First-principles data

We ran B3LYP-D4/C-PCM on TS1 for Si–O bond cleavage in Si(OH)F<sub>2</sub>-OSiH<sub>3</sub> (SiO<sub>2</sub> cluster model) by aqueous HF<sub>2</sub>⁻ (6 further explicit waters, etchant at 1 mol/L, associative path; at this point: Si-F forms) and found that its Si-O distance (bond to the leaving group) is 1.618 Å, its magnitude of the imaginary frequency is 136 cm-1, its Si-F distance (forming bond) is 2.324 Å and its angle between the forming bond and the bond to the leaving group is 80 degrees. We ran B3LYP-D4/C-PCM on the first transition state in the aqueous cleavage of the Si-O bond of SiF3-OSi(CH3)3 (a cluster model of a silylated oxide or low-k film) by water (3 further explicit waters, in pure water, associative path; at this point: 2 Si-O bonds form) and found that its Si-O distance (bond to the leaving group) is 1.653 Å and its magnitude of the imaginary frequency is 86 cm-1. We ran B3LYP-D4/C-PCM on the 2nd intermediate in Si-O cleavage with H<sub>2</sub>F<sub>3</sub>⁻(aq) as the etching species and the Si(OH)<sub>2</sub>F-OSi(OH)<sub>3</sub> cluster standing in for SiO<sub>2</sub> (3 further explicit waters, etchant at 1 mol/L, associative path; at this point: adduct) and found that its Si-O distance (bond to the leaving group) is 1.934 Å. We ran B3LYP-D4/C-PCM on TS1 for Si–O bond cleavage in Si(OH)<sub>2</sub>F-OSi(OH)<sub>3</sub> (SiO<sub>2</sub> cluster model) by aqueous OH⁻ (4 further explicit waters, etchant at 1 mol/L, associative path; at this point: Si-O forms and H transfer) and found that its Si-O distance (bond to the leaving group) is 1.667 Å, its magnitude of the imaginary frequency is 728 cm-1, its Si-O distance (forming bond) is 1.924 Å and its angle between the forming bond and the bond to the leaving group is 88 degrees. We ran B3LYP-D4/C-PCM on the first intermediate in the aqueous cleavage of the Si-O bond of Si(OSiH3)2(NH2)-OSiH3 (a cluster model of silicon oxynitride) by acid hydrolysis with H3O⁺ (3 further explicit waters, etchant at 1 mol/L, associative path; at this point: adduct) and found that its Si-O distance (bond to the leaving group) is 1.637 Å. We ran B3LYP-D4/C-PCM on the first transition state in the aqueous cleavage of the Si-O bond of Si(OH)3-OSi(OH)3 (a cluster model of SiO2) by HF with HCl (3 further explicit waters, etchant at 1 mol/L, its parts already together, associative path; at this point: Si-F forms and H transfer) and found that its Si-O distance (bond to the leaving group) is 1.627 Å, its magnitude of the imaginary frequency is 208 cm-1, its Si-F distance (forming bond) is 2.118 Å and its angle between the forming bond and the bond to the leaving group is 84 degrees. We ran B3LYP-D4/C-PCM on the second transition state in the aqueous cleavage of the Si-O bond of Si(OH)2F-OSi(OH)3 (a cluster model of SiO2) by F⁻ with NH4⁺ (3 further explicit waters, etchant at 1 mol/L, its parts already together, associative path; at this point: Si-O breaks) and found that its Si-O distance (bond to the leaving group) is 2.644 Å and its magnitude of the imaginary frequency is 37 cm-1. When the fourth transition state in the aqueous cleavage of the Si-O bond of SiF3-OSiH3 (a cluster model of SiO2) by HCl (3 further explicit waters, etchant at 1 mol/L, its parts already together, associative path; at this point: Si-O breaks and H transfer) is calculated with B3LYP-D4/C-PCM, the Si-O distance (bond to the leaving group) is 2.820 Å and the magnitude of the imaginary frequency is 55 cm-1. When the third transition state in the aqueous cleavage of the Si-O bond of SiF3-OSi(OH)3 (a cluster model of SiO2) by HO2⁻ (keeping its O-O bond) (3 further explicit waters, etchant at 1 mol/L, associative path; at this point: Si-O forms) is calculated with B3LYP-D4/C-PCM, the Si-O distance (bond to the leaving group) is 1.664 Å, the magnitude of the imaginary frequency is 76 cm-1, the Si-O distance (forming bond) is 2.912 Å and the angle between the forming bond and the bond to the leaving group is 78 degrees. When the intermediate in the aqueous cleavage of the Si-O bond of SiH(OSiH3)2-OSiH3 (a cluster model of hydrogen silsesquioxane) by F⁻ (3 further explicit waters, etchant at 1 mol/L, associative path; at this point: adduct) is calculated with B3LYP-D4/C-PCM, the Si-O distance (bond to the leaving group) is 1.782 Å, the Si-F distance (new bond) is 1.782 Å and the angle between the new bond and the bond to the leaving group is 177 degrees. When the third transition state in the aqueous cleavage of the Si-O bond of Si(OH)F2-OSiH3 (a cluster model of SiO2) by water (helped by H2SO4) (3 further explicit waters, etchant at 1 mol/L, its parts already together, associative path; at this point: Si-O breaks) is calculated with B3LYP-D4/C-PCM, the Si-O distance (bond to the leaving group) is 2.237 Å and the magnitude of the imaginary frequency is 160 cm-1. We ran B3LYP-D4/C-PCM on the intermediate in the aqueous cleavage of the Si-O bond of Si((CH2)3NH2)(OH)2-OSiH3 (a cluster model of a low-k film or a silane's monolayer) by HF2⁻ (3 further explicit waters, etchant at 1 mol/L, associative path; at this point: adduct) and found that its Si-O distance (bond to the leaving group) is 1.809 Å, its Si-F distance (new bond) is 1.767 Å and its angle between the new bond and the bond to the leaving group is 175 degrees.